α-cristobalite SiO2(101) with an F coverage of 4.9 nm⁻², ligand transfer F* + Sn(CH3)4 → CH3* + SnF(CH3)3, which hands CH3 to a top Si atom (originally bonded to 3 O and 1 F), simulation cell with a 1.63 nm² cross-section parallel to the surface by ωB97M-V//r2SCAN+rVV10 (remark: r2SCAN+rVV10 missed its lab check on barriers) -> activation energy from the adsorbed state 1.83 eV, saddle-point energy relative to the separated reactants 1.40 eV, barrier for the reverse step, starting from the adsorbed products 1.72 eV, overall barrier including desorption (largest rise from any state to a later one) 1.83 eV